HSE12s gives a (001) film of Y3Cu2Zn4 (about 8 Å thick (on the ordered crystal's own axes), with Lu for the outermost Y) a density of states within about 0.2 eV of the Fermi level of 0.793 states/eV per atom.
HSE06 gives the (100) facet of ordered Cd₀.₅Zn₀.₅Se [Pmn2₁, #31] (thickness t = 4.1 Å) a mean distance to the nearest neighbour of 2.436 Å, a distance between the film's outermost nuclei of 2.606 Å and a shortest distance between two atoms of 2.385 Å.